Simulation summary

## CCu3Te (space group Pmmm)
r2SCAN+rVV10 results
remark: doubtful: it includes the strain energy of another functional's geometry
energy of formation: 0.53 eV/atom

## ordered Ge0.3Si0.7 (space group R3m), (010) biaxial strain, ε = +1.6%
GFN1-xTB (tight binding) results
computed band gap: 0.31 eV
observed: Ge0.3Si0.7 (alloy, amorphous): optical gap 1.5 eV (film, hydrogenated (a-SiGe:H), Tauc plot)